According to r²SCAN shifted to the HSE06 gap, Sr3CuTa2O9 in C2/m has an onset of direct absorption at 1 per μm of 3.93 eV, a calculated onset above band gap of 0.13 eV, an onset of direct absorption at 10 per μm of 5.02 eV, a direct absorption at 589 nm of 0.00 per μm and an efficiency of an ideal solar cell 0.5 μm thick by direct absorption of 0.1 %.